Cl-covered Si(001)-2×1 with rebonded SB steps, reaction Ge2H6(g) + Cl* → GeH3* + GeH3Cl(g) (exchange with a surface group; the two bonds swap partners) at a surface Si atom that is rebonded to a step, 4.73 nm² cell by HSE06-D3(BJ)//r2SCAN+rVV10 with a ωB97M-V cluster correction (remark: not checked against measurements; other bonds change too; the product isn't quite the equation's) => reverse barrier from the adsorbed products 0.91 eV
α-cristobalite SiO2(101) with 4.9 Si-H per nm², etch step (*O)3SiH + HF(g) + NH3(g) → (*O)3SiF + H2(g) + NH3(g) (HF replacing H, with NH3 as the proton's relay), supercell cross-section 1.63 nm² by HSE06-D3(BJ)//r2SCAN+rVV10 with a ωB97M-V cluster correction (remark: r2SCAN+rVV10 missed its lab check on barriers; a higher saddle may lie on the way; the saddle covers only a later part of the step; the saddle covers only part of the step) => reverse barrier from the adsorbed products 1.60 eV